NH₂/NH-terminated β-Si₃N₄(0001) (6.0 NH₂ nm⁻², 6.0 NH nm⁻²), reaction N-BCl2* + N2H4 → N-BCl(NHNH2)* + HCl (co-reactant's ligand exchange; following N-H* + BCl3 → N-BCl2* + HCl; the grafted B is bonded to one NH of the surface), 1.50 nm² cell
functional: r2SCAN+rVV10
length of the new B-N bond in the product: 1.41 Å